Simulation summary

DFT (r2SCAN) predicts that rhombohedral Mg3B2O2 (R-3m) has a relative width of the superconducting gap distribution on the Fermi surface in r2SCAN, with any spin-orbit coupling correction of 161 %, an intrinsic London penetration depth from r²SCAN, with any correction for spin-orbit coupling of 68 nm, a ξ_clean (r²SCAN, incl. spin-orbit coupling correction, if any) of 47 nm, an electron–phonon coupling constant times mean square phonon energy (r2SCAN, including any spin–orbit correction) of 2912 meV² and an Allen-Dynes logarithmic average frequency ω_ln (r2SCAN, any SOC correction included) of 61.1 meV.
DFT (r2SCAN) predicts that Y4Se3S (R-3m) has a relative width of the superconducting gap distribution on the Fermi surface in r2SCAN, with any spin-orbit coupling correction of 69 %, an intrinsic London penetration depth from r²SCAN, with any correction for spin-orbit coupling of 60 nm, a ξ_clean (r²SCAN, incl. spin-orbit coupling correction, if any) of 371 nm, an electron–phonon coupling constant times mean square phonon energy (r2SCAN, including any spin–orbit correction) of 126 meV² and an Allen-Dynes logarithmic average frequency ω_ln (r2SCAN, any SOC correction included) of 12.6 meV.